silicon-I, H–H defect pair (Hᵢ–Hᵢ), charge 0, nearly D2d symmetry, local vibrational mode: the highest of 4, mainly a stretch of H-H / r2SCAN / fraction of the mode's kinetic energy on one of the two H atoms of the defect: 0.50 / E_kin(atom)/E_kin(mode) for the other of the two H atoms in the defect: 0.50 / angle of the mode eigenvector to a ⟨100⟩ axis at the second of the defect's two hydrogen atoms: 5 °
monoclinic zirconia in P2₁/c, Ti–Si defect pair (Ti_Zr–Si_Zr), charge 0, C1 symmetry, local vibrational mode: the highest of 3, mainly a stretch of O-Si / r2SCAN (remark: the structure may be metastable in r2SCAN) / normalized kinetic energy distribution (KED) weight in the mode for a neighboring O atom 1.64 Å away from the defect's Si: 0.45 / proportion of the vibrational mode's kinetic energy localised on the silicon of the defect: 0.36 / fractional contribution to the mode's kinetic energy from the larger contributor of 2 oxygen atoms 1.66 Å from the defect's silicon: 0.10 / fraction of the mode's kinetic energy on an O atom 1.66 Å from the defect's Si (smaller fraction of 2 such atoms): 0.02
α-quartz silica, F–As defect pair (F_O–As_Si), charge 0, C1 symmetry, local vibrational mode: the only one, mainly a stretch of Si-F, in a phonon gap / r2SCAN / proportion of the vibrational mode's kinetic energy localised on the fluorine of the defect: 0.43 / fractional contribution to the mode kinetic energy from a Si neighbour 1.57 Å away from the F of the defect: 0.39 / angle of the mode eigenvector to the crystallographic c axis at the defect's fluorine atom: 46 °
β-silicon nitride in P6₃/m, Ge–C defect pair (Ge_Si–C_Si), charge +1, C1 symmetry, local vibrational mode: the highest of 2 / r2SCAN / proportion of the vibrational mode's kinetic energy localised on the carbon of the defect: 0.63 / normalized kinetic energy distribution (KED) weight in the mode for a neighboring N atom 1.38 Å away from the defect's C: 0.18 / normalized kinetic energy distribution (KED) weight in the mode for a neighboring N atom 1.39 Å away from the defect's C: 0.06 / normalized kinetic energy distribution (KED) weight in the mode for a neighboring N atom 1.40 Å away from the defect's C: 0.03 / angle of the mode eigenvector to the crystallographic c axis at the defect's carbon atom: 82 °
monoclinic hafnium oxide, N–Sn defect pair (Nᵢ–Sn_Hf), charge +2, C1 symmetry, local vibrational mode: the 2nd highest of 2, an asymmetric O-N-O stretch / r2SCAN / proportion of the vibrational mode's kinetic energy localised on the nitrogen of the defect: 0.62 / normalized kinetic energy distribution (KED) weight in the mode for a neighboring O atom 1.38 Å away from the defect's N: 0.20 / normalized kinetic energy distribution (KED) weight in the mode for a neighboring O atom 1.35 Å away from the defect's N: 0.12
4H-SiC in P63mc, Cl on C's site next to Si on C's site, 4H polytype, charge +1, Cs symmetry, local vibrational mode: the 2nd highest of 3, in a phonon gap / r2SCAN (remark: the structure may be metastable in r2SCAN) / proportion of the vibrational mode's kinetic energy localised on the silicon of the defect: 0.44 / mode KE fraction on Si at 2.14 Å from the defect Si (maximum over 2 such atoms): 0.21 / mode KE fraction on a Si neighbor at 2.14 Å from the defect Si (lower value of 2 such neighbors): 0.15 / angle of the mode eigenvector to the crystallographic c axis at the defect's silicon atom: 86 °
bixbyite indium oxide in Ia3̄, Si–N defect pair (Si_In–N_O), charge +3, C1 symmetry, local vibrational mode: the 3rd highest of 6 / r2SCAN / proportion of the vibrational mode's kinetic energy localised on the silicon of the defect: 0.45 / normalized kinetic energy distribution (KED) weight in the mode for a neighboring O atom 1.73 Å away from the defect's Si: 0.33 / normalized kinetic energy distribution (KED) weight in the mode for a neighboring O atom 1.74 Å away from the defect's Si: 0.15 / displacement angle θ relative to ⟨110⟩ (defect Si): 4 °
hexagonal gallium nitride, F–B defect pair (F_N–B_Ga), charge 0, C3v symmetry, local vibrational mode: the 5th highest of 5, in a phonon gap / r2SCAN / proportion of the vibrational mode's kinetic energy localised on the fluorine of the defect: 0.54 / proportion of the vibrational mode's kinetic energy localised on the boron of the defect: 0.12 / normalized kinetic energy distribution (KED) weight in the mode for a neighboring N atom 1.62 Å away from the defect's B: 0.05 / fractional contribution to the mode's kinetic energy from the larger contributor of 2 nitrogen atoms 1.61 Å from the defect's boron: 0.05 / fraction of the mode's kinetic energy on an N atom 1.61 Å from the defect's B (smaller fraction of 2 such atoms): 0.05 / angle of the mode eigenvector to the crystallographic c axis at the defect's fluorine atom: 0 °
rutile germanium dioxide, interstitial H atom (Hᵢ), charge +1, Cs symmetry, local vibrational mode: the 4th highest of 4, mostly of atoms other than the defect's H, in a phonon gap / r2SCAN (remark: may lie within the host's longitudinal optical band) / normalized kinetic energy distribution (KED) weight in the mode for a neighboring O atom 0.99 Å away from the defect's H: 0.39 / mode kinetic energy fraction on the larger contributor of 2 nearby O atoms: 0.09 / mode kinetic energy fraction on the smaller contributor of 2 nearby O atoms: 0.07
α-Al2O3 in R-3c, interstitial H next to interstitial O, charge -1, C1 symmetry, local vibrational mode: the 3rd highest of 5, shared by the defect's O and H / r2SCAN / proportion of the vibrational mode's kinetic energy localised on the hydrogen of the defect: 0.51 / normalized kinetic energy distribution (KED) weight in the mode for a neighboring O atom 0.99 Å away from the defect's H: 0.20 / proportion of the vibrational mode's kinetic energy localised on the oxygen of the defect: 0.15 / mode kinetic energy fraction on O at 2.14 Å from the defect's O: 0.05 / angle of the mode eigenvector to the crystallographic c axis at the defect's hydrogen atom: 74 °